r²SCAN gives CsRb3K2As2 (P3m1, #156) (uniaxial [0001] strain of -1%) an energy relative to the unstrained cell of 0.310 meV/atom and a uniaxial stress, positive in tension of -0.244 GPa.

PET-OMat-S (machine-learned potential) predicts that hexagonal perovskite Ba5Ta4O15 (uniaxial [1-100] strain of -1.6%) has an energy relative to the unstrained cell of 2.141 meV/atom and a uniaxial stress, positive in tension of -2.936 GPa.

rev-vdW-DF2 predicts that 4H-SnS2 (P6_3mc, #186) (+3% equibiaxial strain in (0001)) has an energy relative to the unstrained cell of 16.61 meV/atom and a mean in-plane stress, positive in tension of 3.768 GPa.

r²SCAN+SOC gives Cu2GaBS4 (I-4) (+4.5% uniaxial strain along [100], other dimensions held) an energy relative to the unstrained cell of 14.01 meV/atom and a uniaxial stress, positive in tension of 5.976 GPa.

PET-OMat-S (machine-learned potential) predicts that WRh (Pmma) (+1.2% biaxial strain in the (010) plane) has an energy relative to the unstrained cell of 6.778 meV/atom and a mean in-plane stress, positive in tension of 6.083 GPa.

LDA predicts that CsNaPdH2 (I4mm, #107) (+1.5% equibiaxial strain in (001)) has an energy relative to the unstrained cell of 1.233 meV/atom and a mean in-plane stress, positive in tension of 0.635 GPa.

SG4 gives TiIrCoGe (I-4m2, #119) (+2% strain along [001], no Poisson relaxation) an energy relative to the unstrained cell of 5.622 meV/atom and a uniaxial stress, positive in tension of 7.043 GPa.

PET-OMat-S+D3(BJ) (machine-learned potential) gives chalcopyrite ZnSnP2 (I-42d, #122) (+2% equibiaxial strain in (001)) an energy relative to the unstrained cell of 5.475 meV/atom and a mean in-plane stress, positive in tension of 1.925 GPa.

PET-OMat-S (machine-learned potential) predicts that spinel Ni2GeO4 (biaxially strained by +2% in the (001) plane, cell otherwise fixed) has an energy relative to the unstrained cell of 9.938 meV/atom and a mean in-plane stress, positive in tension of 7.399 GPa.

r²SCAN predicts that Ga2Al3P4As (Imm2, #44) (-1.2% equibiaxial strain in (010)) has an energy relative to the unstrained cell of 3.536 meV/atom and a mean in-plane stress, positive in tension of -2.284 GPa.

GGA-PBEsol predicts that CsLaIn2I6 (R3) (-0.8% biaxial strain in the (0001) plane) has an energy relative to the unstrained cell of 0.251 meV/atom and a mean in-plane stress, positive in tension of -0.103 GPa.

WC predicts that In3Al2P3As2 (Imm2, #44) (-1% equibiaxial strain in (001)) has an energy relative to the unstrained cell of 1.486 meV/atom and a mean in-plane stress, positive in tension of -0.970 GPa.